DFT results

Formula; Symmetry; Case; Method; Remark; Result; experiment
Cu₂SrSnSe₄; I4̄2m, #121; under 6 GPa; DFT-PBEsol; -; computed bandgap 0.00 eV; -
Sr₂CaMgCl₈; Pmmm, #47; -; PET-OMat-S (machine-learned potential); -; cell volume per atom 30.0 Å³/atom; -
In₅Ga₃P₈; C2/m, #12; -; DFT-PBEsol; -; electronic DOS in a window of about ±0.4 eV centered on the Fermi energy 0.449 states/eV per atom; -
Sn₅C₄O; Immm, #71; -; MACE-MPA-0 (machine-learned potential); -; cell volume per atom 13.7 Å³/atom; -
Al6Se5S; P3m1; at 1.5 GPa; revPBE0; -; computed bandgap 2.51 eV; -
Hf₂Ti₂Si₃; C2/m, #12; -; SOGGA; -; formation enthalpy -0.69 eV/atom; -
Hf₂Mo; C2/m, #12; -; HSE12s; -; computed bandgap 0.00 eV; -
Ti2O3; Ia-3; -; DFT-PBEsol; -; "electronic DOS in a window of about ±0.4 eV centered on the Fermi energy 0.724 states/eV per atom; spin polarisation in the vicinity of the Fermi level 44.67 %; Voigt–Reuss–Hill shear modulus 62.59 GPa; modulus of elasticity (Hill average) 170.5 GPa; second-order elastic constant C11 284.8 GPa; second-order elastic constant C12 166.9 GPa"; Ti2O3 (α-Al2O3 type, R-3c): shear modulus = 94.51 GPa (296 K, Hill average of single-crystal constants, ultrasonic pulse)
TaAu; P4/mmm, #123; -; HSE12s; -; elastic Debye temperature θD 277.9 K; -
SrTiIrAl; F4̄3m, #216; -; DFT (LDA); -; K0 124 GPa; -
SrCdCr2O8; I-4m2; -; SCAN+rVV10; doubtful; mh* (harmonic average over directions) 5.485 m₀; -
CrB-type scandium monosilicide; Cmcm, #63; ε_biax = +2% in the (100) plane; HSE12s; -; "electronic DOS in a window of about ±0.2 eV centered on the Fermi energy 0.416 states/eV per atom; mean Fermi velocity ⟨vF⟩ 5.734 10⁵ m/s"; -
NaNbO₂; P6̄m2, #187; -; LAK; -; computed bandgap 1.63 eV; -
AuGaSe₂; R3̄m, #166; -; DFT (LDA); -; cell volume per atom 22.7 Å³/atom; -
KRhGeS₄; Imma, #74; -; DFT-r2SCAN; -; electron band mass 0.86 m₀; -
H-type lanthanum disilicate; -; ε = +1.5% along [010], all other strain components zero; DFT-PBEsol; -; "elastic strain energy 1.492 meV/atom; applied uniaxial stress (σ > 0 for tension) 2.402 GPa"; -